formula; symmetry; system; method; remark; result
3C-SiC; F4̄3m; phosphorus substituting for silicon adjacent to a missing carbon atom, 3C polytype, charge +2, spin 1/2, about C3v symmetry, nucleus: C with 4 Si at 1.84 to 1.91 Å, 4.87 Å from the atom with the most spin, mean of 3 alike; r2SCAN on HSE06 geometries; in a test radical the isotropic part was over 25% off the all-electron value; "¹³C isotropic hyperfine parameter a_iso 12.5 MHz; b(¹³C) (where A∥ = a + 2b) 3.50 MHz"
C; Fd-3m; As on C's site next to Mg on C's site, charge 0, spin 1/2, about C3v symmetry, nucleus: C with 3 C at 1.48 to 1.57 Å and 1 Mg at 1.82 Å, 2.48 Å from the atom with the most spin, mean of 3 alike; DD-PBE0 on HSE06 geometries; -; "¹³C isotropic hyperfine parameter a_iso 46.4 MHz; b(¹³C) (where A∥ = a + 2b) 16.8 MHz; spin density integrated over the atom's Voronoi cell 0.135 electrons"